Calculated properties

junction between In0.625Ga0.375As0.1875P0.8125 and InP, strained to InP (001) | HSE06 with spin–orbit coupling | electron barrier from the first layer into the second -0.018 eV | hole barrier from the first layer into the second 0.210 eV | calculated first layer's gap 1.192 eV | calculated second layer's gap 1.384 eV
junction between InP0.8125Sb0.1875 and ZnSe0.0625Te0.9375, strained to GaSb (110) | HSE06 with spin–orbit coupling (remark: this method failed a lab check: barrier for electrons) | electron barrier from the first layer into the second 1.154 eV
junction between InAs0.0625P0.9375 and In0.5Al0.4375Ga0.0625As, strained to InP (001) | HSE06 with spin–orbit coupling | electron barrier from the first layer into the second 0.158 eV | hole barrier from the first layer into the second -0.165 eV | calculated first layer's gap 1.309 eV | calculated second layer's gap 1.303 eV
junction between Hg0.125Zn0.875S0.6875Te0.3125 and In0.625Ga0.375P, strained to Ge (110) | HSE06 with spin–orbit coupling (remark: this method failed a lab check: barrier for electrons) | electron barrier from the first layer into the second 0.101 eV
Ba0.5Ca0.5Sn0.75Ti0.25O3/Ba0.5Sr0.5Hf0.5Ge0.5O3 on Ba0.5Ca0.5Sn0.75Ti0.25O3(001) | a dielectric-dependent hybrid with spin–orbit coupling (remark: this method failed a lab check: barrier for electrons) | electron barrier from the first layer into the second 1.851 eV
junction between In0.3125Al0.6875As0.875Sb0.125 and AlAs0.5625Sb0.4375, strained to InP (110) | HSE06 with spin–orbit coupling | electron barrier from the first layer into the second 0.116 eV | hole barrier from the first layer into the second -0.065 eV | calculated first layer's gap 1.514 eV | calculated second layer's gap 1.565 eV
junction between In0.6875Ga0.3125As0.5625P0.4375 and InP, strained to InP (001) | HSE06 with spin–orbit coupling | electron barrier from the first layer into the second 0.201 eV | hole barrier from the first layer into the second 0.298 eV | calculated first layer's gap 0.884 eV | calculated second layer's gap 1.384 eV
junction between PbTiO3 and CaZrO3, strained to CaZrO3 (001) | a dielectric-dependent hybrid with spin–orbit coupling (remark: this method failed a lab check: barrier for electrons) | electron barrier from the first layer into the second 2.281 eV
junction between β-AlIn0.25Ga0.75O3 and β-Al0.25In0.25Ga1.5O3, strained to β-Al0.25In0.25Ga1.5O3 (010) | a dielectric-dependent hybrid with spin–orbit coupling | electron barrier from the first layer into the second -0.603 eV | calculated first layer's gap 5.631 eV | calculated second layer's gap 4.944 eV
β-Ga2O3/β-Al0.75Ga1.25O3 on β-Al0.75In0.25GaO3(001) | a dielectric-dependent hybrid with spin–orbit coupling | electron barrier from the first layer into the second 0.632 eV | calculated first layer's gap 5.039 eV | calculated second layer's gap 5.711 eV
junction between ZnSe and Hg0.125Zn0.875S, strained to ZnSe (001) | HSE06 with spin–orbit coupling | electron barrier from the first layer into the second -0.173 eV | hole barrier from the first layer into the second 0.341 eV | calculated first layer's gap 2.323 eV | calculated second layer's gap 2.492 eV
GaN/Al0.375Ga0.625N on In0.125Al0.875N(0001) | HSE06 with spin–orbit coupling | electron barrier from the first layer into the second 0.426 eV | calculated first layer's gap 3.272 eV | calculated second layer's gap 4.009 eV
junction between K0.5Na0.5NbO3 and KNbO3, strained to K0.5Na0.5NbO3 (001) | a dielectric-dependent hybrid with spin–orbit coupling (remark: this method failed a lab check: barrier for electrons) | electron barrier from the first layer into the second -0.109 eV
LaScO3/Ba0.5Sr0.5ZrO3 on PrScO3(001) | a dielectric-dependent hybrid with spin–orbit coupling (remark: this method failed a lab check: barrier for electrons) | electron barrier from the first layer into the second -1.068 eV
junction between In0.25Ga0.75Sb and In0.3125Al0.5625Ga0.125Sb, strained to In0.25Ga0.75Sb (001) | HSE06 with spin–orbit coupling | electron barrier from the first layer into the second 0.624 eV | hole barrier from the first layer into the second 0.215 eV | calculated first layer's gap 0.320 eV | calculated second layer's gap 1.160 eV
junction between In0.5Al0.1875Ga0.3125As0.375P0.625 and InP, strained to InP (001) | HSE06 with spin–orbit coupling | electron barrier from the first layer into the second -0.158 eV | hole barrier from the first layer into the second 0.186 eV | calculated first layer's gap 1.356 eV | calculated second layer's gap 1.384 eV